Computed values

Compound, Space group, Method, Remark, Formation energy [eV per atom]
VTa2Nb2, C2/m, optB88-vdW, doubtful: it includes the strain energy of another functional's geometry, 0.05
Y2B, R-3m, SOGGA, -, 0.07
Pt3Cu, P4/mmm, PBEsol, -, -0.06
Mg2LaPd2, I4/mmm, HSE06, -, -0.77
Sc2InC, R-3m, PBEsol, -, -0.60
AlSiSe, R-3m, r2SCAN+rVV10, -, -0.57
Y3BiO2S4, Cm, PBEsol, -, -2.17
LuScCu2O2Se2, P4mm, MACE-MPA-0 (machine-learned potential), -, -1.95